Formula	Symmetry	System	Method	Result
trigonal Hf2Zr2CN3	No. 156	Sn_Zr center (next to 6 N), site fraction 1/8	DFT (r2SCAN)	lattice constant a 3.184 Å; lattice constant c 11.04 Å; mean distance from the doped site to its 6 nearest neighbours 2.330 Å; change in volume per atom 0.651 %
orthorhombic ordered Ge2.5Si4.5C	No. 25	Ga_Ge center (next to 1 C), site fraction 1/20	DFT (r2SCAN)	lattice constant a 3.697 Å; lattice constant b 14.95 Å; lattice constant c 5.279 Å; mean distance from the doped site to its nearest neighbour 2.038 Å; change in volume per atom -0.094 %
CdHg2Se2Te	Cm	Sb substituting for Te, 1 in 6	DFT (r2SCAN)	lattice constant a 7.694 Å; lattice constant b 13.33 Å; lattice constant c 7.302 Å; mean distance from the doped site to its 4 nearest neighbours 2.740 Å; change in volume per atom -0.333 %
orthorhombic Ba2In3Ga4Sn	No. 21	Zn_Ga center (site 2 of 3), site fraction 1/12	DFT (r2SCAN)	lattice constant a 6.880 Å; lattice constant b 6.889 Å; lattice constant c 11.18 Å; mean distance from the doped site to its 4 nearest neighbours 2.777 Å; change in volume per atom -0.301 %
orthorhombic CoNiAl3	No. 44	-	DFT (PBEsol)	lattice constant a 2.776 Å; lattice constant b 3.651 Å; lattice constant c 12.77 Å; density 5.095 g/cm³; mean distance to the nearest neighbour 2.391 Å; shortest distance between two atoms 2.384 Å
monoclinic Sn2Pb19S15Se6	No. 8	far configuration	DFT (PBEsol)	lattice constant a 7.276 Å; lattice constant b 12.61 Å; lattice constant c 24.15 Å; shortest distance between the two Sn atoms 7.119 Å
tetragonal CaRu2Zn2B	No. 123	-	DFT (r2SCAN)	lattice constant a 4.187 Å; lattice constant c 5.397 Å
triclinic ZnGa2SSe3	No. 1	Au_Zn center, site fraction 1/5	DFT (r2SCAN)	lattice constant a 5.544 Å; lattice constant b 5.576 Å; lattice constant c 6.605 Å; mean distance from the doped site to its 4 nearest neighbours 2.543 Å; change in volume per atom 0.890 %
zinc-blende ZnSe	-	Ni_Zn center, 25% Ni doping	DFT (r2SCAN)	lattice constant a 5.611 Å; mean distance from the doped site to its 4 nearest neighbours 2.379 Å; change in volume per atom -2.834 %
monoclinic ordered Sn0.125Si0.375Ge0.5	No. 6	C_Ge center (site 6 of 8), site fraction 1/16	DFT (r2SCAN)	lattice constant a 6.925 Å; lattice constant b 3.958 Å; lattice constant c 13.13 Å; mean distance from the doped site to its 4 nearest neighbours 2.127 Å; change in volume per atom -3.839 %
hexagonal WC	No. 187	Nb_W center, site fraction 1/18	DFT (r2SCAN)	lattice constant a 2.919 Å; lattice constant c 2.840 Å; mean distance from the doped site to its 6 nearest neighbours 2.237 Å; change in volume per atom 0.564 %
Au2Ag3In2	C2/m	-	DFT (r2SCAN)	lattice constant a 9.695 Å; lattice constant b 3.948 Å; lattice constant c 6.937 Å